Crystal; Symmetry; System; Functional; Remark; Result
KRhTe2; P-3m1; -; PET-MAD-S 1.6 (machine-learned potential); -; "modulus of rigidity (Hill average) 23.31 GPa; aggregate Young's modulus Y (VRH) 59.51 GPa; stiffness matrix element C11 86.29 GPa; stiffness matrix element C12 34.07 GPa; stiffness matrix element C13 26.08 GPa; stiffness matrix element C33 61.57 GPa"
TaIrRhIn; I-4m2; cell parameters taken from ZrIrRhIn; HSE12s; -; "average DOS within approximately ±0.2 eV of the Fermi level 0.243 states/eV per atom; mean Fermi velocity ⟨vF⟩ 3.209 10⁵ m/s"
MoRu2Ni; P-6m2; -; HSEsol; -; "average DOS within approximately ±0.2 eV of the Fermi level 0.899 states/eV per atom; mean Fermi velocity ⟨vF⟩ 3.942 10⁵ m/s; modulus of rigidity (Hill average) 122.6 GPa; aggregate Young's modulus Y (VRH) 324.1 GPa; stiffness matrix element C11 465.9 GPa; stiffness matrix element C12 218.6 GPa"
CaNi4O8; R-3m; -0.5% uniaxial strain along [0001]; PET-OMat-S (machine-learned potential); -; "strain energy per atom 0.097 meV atom⁻¹; uniaxial stress (+ tensile, − compressive) -0.548 GPa"
SrCu2O2; I4_1/amd; -; r2SCAN+D4; -; formation enthalpy -1.53 eV/atom
HfZrTiSe6; P312; -; rVV10; -; bulk elastic modulus 36 GPa
Zn3PCl3; Pm; -; r²SCAN; -; formation enthalpy -0.99 eV/atom
Al3AsSb2; P3m1; at a pressure of 2 GPa; TPSS; -; atomic volume 26.7 Å3/atom
Ca5As8; C2/m; -; r²SCAN; -; mean shortest distance from As to any other atom 2.386 angstrom
Li2AgBiI6; R3; -; GGA-PBEsol; -; atomic volume 33.3 Å3/atom
Zr4PdAu; P4/mmm; -; PET-OMat-S (machine-learned potential); without LO-TO splitting; highest Γ-point phonon frequency 200 1/cm
PdPtGe; F-43m; -; MS1; -; "average DOS within approximately ±0.2 eV of the Fermi level 0.479 states/eV per atom; mean Fermi velocity ⟨vF⟩ 5.908 10⁵ m/s"